{"formula": "ordered AlGe₀.₇₅Si₀.₂₅SbO₆", "sg": "Cmm2", "xc": "r2SCAN+rVV10", "E_f [eV per atom]": -2.31}
{"formula": "NaTaW3O12", "sg": "C2/c", "xc": "HSE", "E_f [eV per atom]": -2.30}
{"formula": "CrTaO₄ (chromium tantalate)", "sg": "Cmmm", "xc": "r2SCAN+U", "E_f [eV per atom]": -2.85}
{"formula": "Ce₂AsO₂", "sg": "P3̄m1", "xc": "r²SCAN", "E_f [eV per atom]": -2.97}
{"formula": "Si₇C₆", "sg": "P222₁", "xc": "r²SCAN", "E_f [eV per atom]": -0.21}
{"formula": "BeZnSe₂", "sg": "Pna2₁", "xc": "HSE", "E_f [eV per atom]": -0.89}
{"formula": "TiIn₂ZnO₆", "sg": "R3", "xc": "r2SCAN+rVV10", "E_f [eV per atom]": -2.25}
{"formula": "NaCuO2", "sg": "Cmcm", "xc": "r²SCAN", "E_f [eV per atom]": -1.15}
{"formula": "SnNi₃", "sg": "Fm3̄m", "xc": "r²SCAN", "E_f [eV per atom]": -0.08, "lab value": "SnNi3 (P63/mmc): formation enthalpy -97.3 kJ/mol (298 K)"}
{"formula": "Cu₂₄As₇PoS₃₁Cl", "sg": "Cm", "xc": "r2SCANh", "E_f [eV per atom]": -0.31}
{"formula": "ZrSc₂Y₂GdO₁₂", "sg": "Cm", "xc": "r²SCAN", "E_f [eV per atom]": -3.22}
{"formula": "SnNb₂Ta₂C₂", "sg": "P6₃/mmc", "case": "without spin polarization", "xc": "r²SCAN", "E_f [eV per atom]": -0.55}